Simulation summary

Within PET-MAD-S 1.6 (machine-learned potential), a 2D slab of Pt2Se3S is found to have an E_form of -0.44 eV/atom.